DFT results

Q: What does LDA give for ordered Ba₀.₅Sr₀.₅RuO₃ (space group Imm2, orthorhombic) (-1% (001) biaxial strain) (remark: doubtful)?
A: The net magnetic moment is 0.18 μB/atom.

Q: What does r²SCAN give for Na3 O8 V4 (space group Pmmn, orthorhombic)?
A: The net magnetic moment is 0.47 μB/atom.

Q: What does GGA-PBE give for Cr1 Hf2 N3 (space group P-3m1, trigonal)?
A: The net magnetic moment is 0.35 μB/atom.

Q: What does optB88-vdW give for B4 Fe3 Ni1 (space group Pm, monoclinic)?
A: The net magnetic moment is 0.30 μB/atom.